DFT results

Q: What does r2SCAN+rVV10 give for monoclinic C5H7N5O2S (P21/c)?
A: The average C Bader charge is 0.36 e, the average H Bader charge is 0.06 e, the average O Bader charge is -1.36 e, the average N Bader charge is -0.63 e and the average S Bader charge is 3.63 e.

Q: What does DFT-r2SCAN give for cubic Cr1 Ir1 Mn1 Si1 (F-43m)?
A: The number of electrons in occupied 3d states per Cr atom is 5.3, the mean energy of the filled chromium 3d states measured from the Fermi level is -2.77 eV, the number of electrons in occupied 3d states per Mn atom is 5.6, the mean energy of the filled manganese 3d states measured from the Fermi level is -3.53 eV, the number of electrons in occupied 5d states per Ir atom is 8.1 and the mean energy of the filled iridium 5d states measured from the Fermi level is -4.42 eV.

Task: estimate the DFT-r2SCAN result for CsLu(BH4)4 (I41/a).
Answer: in-plane (ab) hole effective mass 11 m₀ and effective mass of holes in the c direction 8.0 m₀

Q: What does r2SCAN+SOC give for orthorhombic Lu1 S3 Y1 (Cmcm)?
A: The E_g (r2SCAN+SOC) is 1.06 eV.

Task: estimate the DFT-r2SCAN result for orthorhombic Li1 Pa1 S4 Sc1 (Imma).
Answer: E_f -1.93 eV atom⁻¹

Task: estimate the DFT-r2SCAN result for LaZrNi2As2 (P-3m1).
Answer: η_Q(Ni) 0.00, Ni quadrupolar coupling magnitude 10.2 MHz, highest ν_NQR(Ni) 5.08 MHz, As-site V_zz -0.18 ×10²¹ V/m², η_Q(As) 0.00 and As quadrupolar coupling magnitude 1.35 MHz

Q: What does DFT-r2SCAN give for orthorhombic Ba1 In4 Pt1 (Cmcm)?
A: The ρ × λ (worst axis) is 31.5 ×10⁻¹⁶ Ω m².

Task: estimate the DFT-HSE06 result for rhombohedral Ni3 S3 Se1 V1 (R3m).
Answer: calculated minimum direct band gap 1.67 eV

Task: estimate the r2SCAN+rVV10 result for orthorhombic Sc1 Te3 Y2 (Immm).
Answer: mean energy of the filled tellurium 5p states measured from the Fermi level -4.67 eV

Task: estimate the r2SCAN+rVV10 result for monoclinic P4 Sr1 (P21/c).
Answer: B/G 2.46, longitudinal acoustic velocity 5.20 km s⁻¹, transverse elastic wave velocity v_t 2.67 km s⁻¹, Debye velocity 2.99 km s⁻¹, T_Debye 304 K and κ_L,min 0.68 W/(m K)

Q: What does r2SCAN+U give for V3MoO6 (R3)?
A: The maximum integrated spin magnetization within an atomic sphere is 1.61 Bohr magnetons.

Q: What does DFT-r2SCAN give for orthorhombic Ce2 S5 Sn1 (Pbam)?
A: The logarithmic derivative of the magnetic moment with respect to volume is 0.19 and the hydrostatic bulk modulus is 72.9 GPa.